DFT results

[DFT-HSE06] tetrarooseveltite (bismuth orthoarsenate): calculated minimum direct energy gap = 4.55 eV
[anisotropic Eliashberg theory in PBEsol] CaLa3Sb2 (I4mm): anisotropic Eliashberg Tc = 2.2 K